{"formula": "aqueous conversion of [B(C6H5O7)(OH)]⁻ (tetrahedral, singlet, ligand bound by 1 alcohol O and 2 carboxyl O, protonated at carboxyl O) to [B(C6H6O7)(OH)2]⁻ (tetrahedral, singlet, ligand bound by 1 alcohol O and 1 carboxyl O, protonated at carboxyl O ×2)", "case": "balanced by liquid water; ligand, in any protonation state: citrate", "xc": "r2SCAN-D4/SMD//B3LYP-D4 with no outer waters", "remark": "not checked against measurements", "standard Gibbs energy change at 25 °C [kJ/mol]": 23.1}